## BaCa2Au6 in Immm, no. 71
r2SCAN meta-GGA results
dip position in the reflection spectrum: 710 nm
reflectance at the dip minimum: 45 %

## La2Rh3PdGa4 in P-4m2, no. 115
r2SCAN meta-GGA results
calculated bandgap energy: 0.00 eV

## Bi2Ge3O9 in P63/m, no. 176
r2SCAN meta-GGA results
splitting of the top two valence bands: 0.17 eV

## Li2MgSbH in P4/mmm, no. 123
r2SCAN meta-GGA results
ΔHf: -0.54 eV per atom

## Ca2Mg12In7 in P-3, no. 147
r2SCAN meta-GGA results
NN Mg–In separation: 2.92 Å
NN Ca–In separation: 3.34 Å

## CsVO(PO4) in P212121, no. 19
r2SCAN+U results
saturation magnetization: 0.084 T

## La3Pt8In in R3m, no. 160
r2SCAN meta-GGA results
bulk elastic modulus: 143 GPa

## Sc11Mg9Pd4 in Cmmm
r2SCAN meta-GGA results
net spin moment: 0.00 μB/atom